First-principles data

[r²SCAN+rVV10] clean Ge(111)-(2×2) with adatoms, neutral Se atom on Ge's site, 1.66 nm² cell (remark: this method missed its lab check; the dopant has lost some of that site's bonds): segregation energy from the sixth atomic layer to an adatom's place (negative if favourable) = -1.94 eV, segregation energy from the sixth atomic layer to the second atomic layer (negative if favourable) = -1.48 eV